Computed values

Q: What does HSE06-D3(BJ)//r²SCAN+rVV10 give for MoCl5 adsorbed on α-cristobalite SiO2(101) with 4.9 Si-H per nm² (1.63 nm² cell) (remark: not checked against measurements)?
A: The molecular adsorption energy (negative if bound) is -0.64 eV.